The etch step (*Ge)SiCl3 + Cl2(g) → *GeCl + SiCl4(g) (Cl2 breaking the last Si-Ge back bond; once the site has reacted with 2 Cl2; Ge in place of three of the site's Si neighbours) on Si(100)-(2×1), with one Cl on each dimer atom (1.18 nm² cell) was studied in r²SCAN+rVV10 (remark: not checked against measurements; includes the strain of a crowded layer), where its reaction energy (from the separated reactants to the separated products) equals -4.04 eV.
Within ωB97X-D3(BJ), the saddle point for the gas-phase TiBr4 + Al(C2H5)3 → Ti(C2H5)Br3 + Al(C2H5)2Br ligand-exchange reaction (singlet channel, step 2 out of 2) is found to have a Al-Br distance (bond that the reaction forms) of 2.32 Å and a Al-Br Mayer bond order (bond that the reaction forms) of 0.89.
ZrO2:Gd,Nb (12.5 and 12.5 cat%, respectively) in the monoclinic P21/c phase (relaxed lattice parameters and positions (zero stress), one Zr24Gd4Nb4O64 SQS, no configurational averaging) was studied in HSE06 on r²SCAN+rVV10 geometries (remark: not checked against measurements; 4f levels left out), where its highest filled level relative to the polar Pca21 phase's (aligned at the anions) equals -0.04 eV and its lowest empty level relative to the polar Pca21 phase's (aligned at the anions) equals -0.23 eV.
Within transition-state theory on rev-vdW-DF2//r²SCAN+rVV10, the reaction RuO4 → RuO3* + O* at a full inhibitor layer of butanal (bound by butanal → C4H7O* + ½ H2; 3.8 per nm²) on clean Ru(0001) (1.57 nm² supercell, gas pressure 10 Pa) (remark: not checked against measurements; from a constrained structure, not a true saddle; the inhibitors move aside, over an unknown barrier; the rate leaves out the wait in a deeper state, so may be far too fast; the top may be a constrained point on the way into the layer; with estimated vibrations) is found to have a log10 of the reverse rate constant in s⁻¹ (250 °C) of -14.5 and a log10 of the reaction probability per collision (250 °C) of -2.4.
the gas-phase reaction Ni(dmap)2 + H2O → Ni(OH)(dmap) + Hdmap (dmap: 1-dimethylamino-2-propoxo) was studied in PBE0-D3(BJ) (remark: not checked against measurements; a ground state's spin is unsure), where its reaction enthalpy at 298 K equals 75.8 kJ/mol and its reaction entropy at 298 K and 1 bar equals 88 J/(mol K).
The initial uptake of SiCl4 with no inhibitor on bare Si(100), with buckled dimers (p(2×2)) versus amorphous SiO2 with 4.1 OH per nm² (precursor at 10 Pa) was studied in transition-state theory on r²SCAN+rVV10 (no better than guessing on published processes) (remark: this method missed its lab check on sticking probabilities; first steps on ideal surfaces, not a film's selectivity; one patch of a glass that a learned potential made; the reference surface relaxed to a lower form; the slab has a lower form; this approach missed its lab check on selectivity; uptake on bare Si may be too low), where its log10 of the uptake rate on bare Si over that on SiO2 (400 °C) equals 5.2, its log10 of the uptake rate on bare Si over that on SiO2 (500 °C) equals 4.8 and its log10 of the uptake rate on bare Si over that on SiO2 (600 °C) equals 4.3.
the surface formed by adsorbing 0.8 HF per nm² on fluorinated rutile SnO2(110) with terminal and bridging F coverages of 4.7 and 4.7 nm⁻², respectively (1.29 nm² slab cell) was studied in rev-vdW-DF2//r²SCAN+rVV10 (remark: sensitive to the slab's thickness), where its shift of the vacuum level from the unmodified surface (against the potential deep in the slab) equals 0.01 eV.
Within LAK on r²SCAN geometries, an O atom (bonded to 3 Ga; 2.88 Å from the defect) at interstitial H (charge -1; as a hydroxyl; nearest metals Ga at 2.6 Å, Ga at 2.6 Å, Ga at 2.8 Å, Ga at 2.9 Å and Ga at 3.1 Å) in am-Ga2O3 (remark: such values missed their lab check; a learned potential made the glass; metals trap two of the electrons, and in HSE06 such forms are almost never as stable as charge +1; includes a lasting rearrangement of the glass; the sign means little, as η is near 1) is found to have a quadrupole coupling C_Q of ¹⁷O of 5.10 MHz.
the ZnF + Cl⁻ channel of DEA to gaseous ZnFCl was studied in ωB97M-V//ωB97X-D3(BJ) (remark: not checked against measurements), where its thermochemical threshold energy at 0 K equals 0.81 eV.
An O atom (bonded to 2 In, 1 Ga and 1 Zn; to 2 In and 1 Ga without the defect; 3.84 Å from the defect) at interstitial H (charge -1; as a hydroxyl; nearest metals Ga at 2.3 Å, In at 2.4 Å, Zn at 2.7 Å, In at 2.7 Å and Zn at 2.8 Å) in a-InGaZnO (In:Ga:Zn = 2:1:2) was studied in LAK on r²SCAN geometries (remark: such values missed their lab check; a learned potential made the glass; it may ionize in a larger cell; metals trap two of the electrons, and in HSE06 such forms are almost never as stable as charge +1; the sign means little, as η is near 1), where its quadrupole coupling C_Q of ¹⁷O equals -2.05 MHz.
Si–Si bond cleavage in the silicon cluster model SiH2(SiH3)-SiH3 by HF2⁻ in the presence of NH4⁺ in aqueous solution (extra explicit H2O: 3, etchant: 1 M and preassociated, path: direct, adduct-free, not the lowest found) was studied in ωB97M-V/SMD//B3LYP-D4 (remark: this method missed its lab check), where its Gibbs energy barrier at 25 °C (largest rise from the reactants or any minimum reached first) equals 104.1 kJ/mol.
Within LDA, perovskite SrTiO3 with 1 Na for Sr and 1 F for O in 4 formula units (lowest arrangement found, stress-free, space group Cm, pseudocubic axes a ≤ b ≤ c, single domain at 0 K and fixed strain) (remark: the same calculation in r2SCAN+rVV10 missed its lab check; functionals disagree over twofold along one direction; the cell is polar, so this may be a frozen ferroelectric's response; omits the quantum motion that keeps real SrTiO3 non-polar) is found to have a lowest principal static permittivity of 62.7, a middle principal static permittivity of 86.7 and a highest principal static permittivity of 153.
Within CCSD(T)//PBE0-D3(BJ), the gas-phase reaction Mg(EtCp)2 + H2O → Mg(EtCp)(OH) + EtCpH (remark: not checked against measurements; the saddle lies below the separated products; the barrier from the reactants' complex may be much higher) is found to have an activation enthalpy at 298 K (one step, from separated reactants) of 18.8 kJ/mol.
the Ba + Au system (two neutral atoms in free space) (best candidate found for the electronic ground state) was studied in scalar-relativistic r²SCAN, where its energy of the next electron configuration found above the lowest (1 Å apart) equals 0.12 eV, its energy of the next electron configuration found above the lowest (1.1 Å apart) equals 0.42 eV, its energy of the next electron configuration found above the lowest (1.2 Å apart) equals 0.58 eV, its energy of the next electron configuration found above the lowest (1.3 Å apart) equals 0.64 eV, its energy of the next electron configuration found above the lowest (1.4 Å apart) equals 0.61 eV and its energy of the next electron configuration found above the lowest (1.5 Å apart) equals 0.52 eV.
SiI4(ads) on a-HfO2, OH site density 6.7 /nm² (molecularly adsorbed at 0.84 per nm²) was studied in RPBE-D3//r²SCAN+rVV10 (remark: not checked against measurements; one small patch, and a learned potential made the glass; at best metastable, as a reacted form is lower in r2SCAN+rVV10), where its adsorption energy (negative if bound) equals -1.09 eV.
Within optB86b-vdW, an antiparallel bilayer of boron phosphide on MoS2 in AbA Ac stacking (sites lettered from the bottom, anions in capitals, strained to a common lattice) (remark: not checked against measurements) is found to have an electrostatic potential step (vacuum above minus below) of 164.2 mV.
I loss from SiI2N(CH3)2* to give SiIN(CH3)2* and I* on the Si-terminated (210) facet of TiSi (axis convention b < c < a) was studied in harmonic transition-state theory on optB88-vdW//rev-vdW-DF2 (remark: the same calculation in rev-vdW-DF2 missed its lab check on barriers), where its log10 of the forward rate constant in s⁻¹ (200 °C) equals 11.7, its log10 of the forward rate constant in s⁻¹ (300 °C) equals 11.8, its log10 of the forward rate constant in s⁻¹ (400 °C) equals 11.9 and its log10 of the backward rate constant in s⁻¹ (300 °C, per site at unit coverages) equals 10.6.
Within HSE06 on r²SCAN geometries, an extra La atom in fluorosilicate glass (SiOF) with 7% F (mean over cells' lowest sites) (remark: not checked against measurements; the glass is a bond-switching model) is found to have a transition level above valence band (+3/+1) of 3.22 eV and a transition level above valence band (+1/0) of 6.07 eV.
A Ru substitutional on Ge (Ru_{Ge}) in alpha-GeSe [Pnma] was studied in r²SCAN+rVV10 with HSE06 band edges (remark: a charge may not be stable; such peaks were too low in GaN), where its emission peak if radiative (hole capture at charge -1) equals 0.50 eV.
the gas-phase ion-pair formation e⁻ + WF5(OSiMe3) → WF5⁻ + OSiMe3⁺ (rearranged) + e⁻ was studied in r²SCAN-D4//ωB97X-D3(BJ) (remark: not checked against measurements), where its thermochemical threshold energy at 0 K equals 8.89 eV.
Within r²SCAN+rVV10, the reaction Si-O + NH3 → Si-NH2 + H-O of one molecule with one Si-O bond in Al2SiO5 in non-crystalline form (one reaction site chosen for a low transition state: 1.61 Å bond, attacked Si 4-fold coordinated by O, leaving O linked to 1 Si and 1 Al at 122° from the bond) (remark: not checked against measurements; a learned potential made the glass; other bonds change too; the search is unsure in glasses with a metal) is found to have an energy of the molecule beside the bond before it reacts (relative to the free gas and the empty glass) of -0.73 eV.
Within CCSD(T)//ωB97X-D3(BJ), gaseous SeO2Cl2 (name: dichlorodioxoselenium) (remark: not checked against measurements) is found to have a vertical ionization energy of 12.13 eV, an adiabatic ionization energy of 11.57 eV, a vertical electron affinity of 1.85 eV and an anion vertical detachment energy of 4.57 eV.
the gas-phase electron-impact dissociative ionization e + SiCl3(SH) → SiCl2(SH)⁺ + Cl + 2e was studied in PBE0-D3(BJ)//ωB97X-D3(BJ) (remark: not checked against measurements), where its thermochemical threshold energy at 0 K equals 11.98 eV.
a freestanding (001)-oriented tetragonal ZrO2 (P42/nmc) thin film with a thickness of 2 cation layers (reference cell for hkl: 3.6 × 3.6 × 5.2 Å, adsorbate loading per face: 2 H2O per 26 Å²) was studied in r²SCAN+rVV10 (remark: not checked against measurements; the film left that phase as it relaxed, and what it became depends on the search), where its effective coordination number in cation layer 1 (counted from the surface, mean of both faces) equals 7.4.
the aqueous [Cu(C2O4)(OH)(H2O)2]⁻ ion (square pyramidal, doublet, ligand bound by 2 carboxyl O; ligand, in any protonation state: oxalate) was studied in ωB97M-V/SMD//B3LYP-D4 with 12 explicit outer waters, where its total intrinsic atomic orbital charge on the outer waters equals -0.21 e.
Within PBEsol + Landauer transport, the bcc Mo Σ9 (114)[1-10] symmetrical tilt grain boundary containing Cl (interstitial segregant, 4.75 atoms/nm² of boundary) (remark: the same calculation in r2SCAN missed its lab check on pure metals' clean boundaries; the solute changed the boundary's structure) is found to have a specific resistance added to the clean boundary's of 0.25 fΩ m², a specific resistance of 1.09 fΩ m², a mean electron reflection probability of 58.0 % and a Landauer conductance per area of 0.5316 ×10¹⁵ S/m².
Within ωB97M-V//ωB97X-D3(BJ), the gas-phase dissociative electron attachment e⁻ + MoO2Cl(OEt) → MoO2(OEt) + Cl⁻ (remark: not checked against measurements) is found to have a thermochemical threshold energy at 0 K of 0.62 eV.
Within r2SCAN, Si-segregated W(001)/TiN(001) coincidence interface (on the most strongly compressed W site, 0.80 nm²/solute, 8:9 matched surface cells, rotated 45°, TiN strained by -0.2%/-0.2%) (remark: not checked against measurements; an idealized interface, with no sites tried inside the TiN) is found to have a segregation energy from a substitutional site in bulk W (negative if bound) of -1.73 eV.
Within RPBE//rev-vdW-DF2, the reaction MoO2(NH2)Br2* → MoO2(NH)Br2* + H* on Mo/N-terminated β-Mo2N(001) is found to have an activation barrier from the adsorbed reactant of 1.67 eV.
scission of surface-bound CH3N(C)CH2CN(CH)CH3 into surface-bound CH3N(C)CH2CNCH3 and CH on Ni(111) was studied in RPBE//rev-vdW-DF2, where its activation barrier from the adsorbed reactant equals 0.48 eV.
Within unimolecular rate theory on ωB97M-V//PBE0-D3(BJ), gaseous CF3C(O)CCOH (10 Pa in 100 Pa N2) (remark: this method missed its lab check on main-group rates; faster routes may be missing) is found to have a log10 of an upper bound on the total one-step unimolecular decomposition rate in s⁻¹ (100 °C) of -23.6, a log10 of an upper bound on the total one-step unimolecular decomposition rate in s⁻¹ (200 °C) of -14.6, a log10 of an upper bound on the total one-step unimolecular decomposition rate in s⁻¹ (300 °C) of -8.7, a log10 of an upper bound on the total one-step unimolecular decomposition rate in s⁻¹ (400 °C) of -4.6 and a temperature at which an upper bound on the total one-step unimolecular decomposition rate reaches 0.01 s⁻¹ of 485 °C.
Within r2SCAN, an Ir interstitial (Ir_{i}) in corundum (Al2O3) (charge -1, atom: O with 3 Al at 1.82 to 2.01 Å, 1 Ir at 1.99 Å and 2 O at 2.17 to 2.32 Å, part of the defect) is found to have a Bader charge of O (ground state) of -1.44 e and a change in the Bader charge of O (from the perfect crystal) of 0.23 e.